Formula & System & Method & Remark & Result \\
\hline
amorphous Ga-Zn oxide (Ga:Zn = 1:2) & Zn atom (bonded to 4 O; 2.63 Å from the defect) at an O vacancy holding two H (charge 0; as two H on metals; the missing O was bonded to 1 Ga and 3 Zn; nearest metals Zn at 1.6 Å, Ga at 1.9 Å, Zn at 1.9 Å, Zn at 3.0 Å and Zn at 3.2 Å) & LAK on r2SCAN geometries & such values missed their lab check; a learned potential made the glass & quadrupole coupling C_Q of ⁶⁷Zn -27.0 MHz \\
gas-phase reaction GeCl(OH)3 → GeCl(OH)2 + OH & - & a collision-limit estimate on ωB97M-V//PBE0-D3(BJ) & not checked against measurements & log10 of an upper bound on the high-pressure rate constant in s⁻¹ (200 °C) -28.2; log10 of an upper bound on the high-pressure rate constant in s⁻¹ (300 °C) -20.1; log10 of an upper bound on the high-pressure rate constant in s⁻¹ (400 °C) -14.4 \\